DFT results

T-lanthanum cuprate (space group I4/mmm), +2.4% biaxial strain in the (110) plane
functional: PET-MAD-S 1.6 (machine-learned potential)
E_strain: 11.18 meV per atom
half-trace of the in-plane stress tensor (compression negative): 5.395 GPa

ordered ZnS0.5Se0.25Te0.25 (space group P3m1), P3m1 order with 10% unlike pairs
functional: DFT-PBEsol
mass density: 5.012 g/cc
mean distance to the closest neighbouring atom: 2.391 Å
a-axis lattice constant: 3.957 Å
lattice parameter c: 26.00 Å